DFT results

When the (31-2) facet of GeI2Br2 (space group C2/c) is calculated with r²SCAN+rVV10, the surface energy is 0.12 J/m2.
We ran DFT-r2SCAN on CaNi2SiAs (space group I4mm) and found that its formation energy is -0.71 eV/atom.
We ran DFT-r2SCAN on FeGe (space group C2/m) and found that its formation energy is 0.03 eV/atom.
We ran DFT-HSE06 on AgHg2GaSe4 (space group I-42m) and found that its computed band gap is 0.60 eV.
We ran the RPA on formation and cohesion (on r²SCAN's orbitals) on D022 TaNi3 (space group I4/mmm) and found that its cohesive energy by the RPA is 5.52 eV per atom and its formation energy by the RPA is -0.308 eV per atom.
When HoNiAl2 (space group Cmcm) is calculated with DFT-r2SCAN, the density is 6.63 g/cm³ and the states at Fermi level is 0.388 per eV per atom.
We ran DFT-r2SCAN on Zr2ReIn (space group Fm-3m) and found that its shear modulus is 51 GPa and its Young's modulus is 137 GPa.
When PN2H (space group P212121) is calculated with DFT-r2SCAN, the formation energy is -0.48 eV/atom.
We ran DFT-r2SCAN on the (110) facet of TaAs (space group I41md) and found that its work function is 4.13 eV.
We ran DFT-r2SCAN on Rb2Ba2O3 (space group R-3m) and found that its density is 4.78 g/cm³, its energy above competing phases is 32 meV/atom and its cohesive energy is 4.01 eV/atom.
When NaCl-type BaO is calculated with the RPA on the bulk modulus (on r²SCAN's orbitals), the bulk modulus by the RPA is 77 GPa. In experiments on it, the bulk modulus is 69 GPa (NaCl type, mean cation polyhedral modulus, equals crystal's by symmetry).
We ran DFT-r2SCAN on BeCdGe2As4 (space group I-4) and found that its electronic permittivity by r2SCAN is 12.86.
We ran DFT-r2SCAN on TlAsO2 (space group Pbcm) and found that its formation energy is -1.12 eV/atom.
We ran DFT-r2SCAN on MnFe4Ga (space group P3m1) and found that its largest atomic moment is 2.65 μB, its magnetisation is 2.00 T, its size of the spin polarisation at Fermi level is 5 % and its lead of parallel spins over the best other order is 40 meV per magnetic atom.
When Sr6HfO8 (space group Fm-3m) is calculated with r²SCAN+rVV10, the net magnetic moment is 0.00 μB/atom.
When Pb4Ti2Sb2O13 (space group P1) is calculated with r²SCAN+rVV10, the volume is 13.4 Å³/atom.
We ran DFT-r2SCAN on the (11-20) surface of FeCo4Ga (space group P3m1) and found that its work function is 4.87 eV.
We ran DFT-r2SCAN on the (010) facet of ScNb2O6 (space group P21/c) and found that its surface energy is 0.97 J/m2.
When BiMg2InO6 (space group R3) is calculated with DFT-r2SCAN, the volume is 11.8 Å³/atom.
When Ti2As (space group I4/mmm) is calculated with DFT-r2SCAN, the density is 5.94 g/cm³, the cohesive energy is 5.01 eV/atom and the states at Fermi level is 0.603 per eV per atom.
When Mn3Co4Si (space group I4/mmm) is calculated with DFT-r2SCAN, the bulk modulus is 220 GPa.
We ran DFT-HSE06 on Bi2Sn3Se6 (space group R-3m) and found that its computed least direct gap is 0.38 eV and its computed band gap with spin-orbit coupling is 0.00 eV.
When CoNiSi4 (space group P4/mmm) is calculated with DFT-r2SCAN, the shear modulus is 88 GPa and the Young's modulus is 228 GPa.
When NaI3O8 (space group P-4) is calculated with DFT-r2SCAN, the shear modulus is 12 GPa and the Young's modulus is 29 GPa.
We ran DFT-r2SCAN on the (120) facet of Ba3Sb2O (space group Pbam) and found that its surface energy is 0.56 J/m2.
When YCu2P2 (space group P-3m1) is calculated with DFT-r2SCAN, the bulk modulus is 111 GPa.
When SrTiN2 (space group P4/nmm) is calculated with AFQMC on cohesion (with the RPA's size correction), the cohesive energy by AFQMC is 5.457 eV per atom and the share of the cohesive energy that comes from correlation is 51 %.
We ran r²SCAN+rVV10 on MgHg2Se3 (space group Imm2) and found that its net magnetic moment is 0.00 μB/atom.
We ran r²SCAN+U on SrV8O20 (space group P1) and found that its formation energy is -2.44 eV/atom.
When Fe2O3 (space group Ia-3) is calculated with PBEsol+DMFT at 600 K, the magnetic ions' share of the states at the poorer edge of that gap is 40 %.
We ran r²SCAN+rVV10 on rock-salt YP and found that its shear modulus is 65 GPa and its Young's modulus is 159 GPa.
When ThBi (space group Pm-3m) is calculated with DFT-r2SCAN (remark: the magnetic order is undecided), the net magnetic moment is 0.39 μB/atom.